DFT results

compound & system & method & remark & result \\
\hline
interstitial H near the interface of amorphous HfO2 on amorphous InGa3Zn2O8 & 3.3 Å into the amorphous InGa3Zn2O8 from interface 2, bonded to 1 O at charge +1, bonded to 1 O at charge -1 & TASK & one site in one model; one charge is only metastable; the glass itself may hold the carrier; includes a wider rearrangement of the stack; the H stays a proton, with its electrons on the stack's own atoms; not converged with the cell's size; its depth differs with its charge; the same calculation in HSE06 missed its lab check & +1/-1 trap level above the valence band edge of amorphous InGa$_{3}$Zn$_{2}$O$_{8}$ 3.13 eV \\
interstitial H near the interface of amorphous Al2O3 on amorphous InGa3Zn2O8 & 5.5 Å into the amorphous InGa3Zn2O8 from interface 2, bonded to 1 O at charge +1, bonded to 2 Ga at charge -1 & HISS & one site in one model; one charge is only metastable; the same calculation in HSE06 missed its lab check & +1/0 trap level above the valence band edge of amorphous InGa$_{3}$Zn$_{2}$O$_{8}$ 6.33 eV \\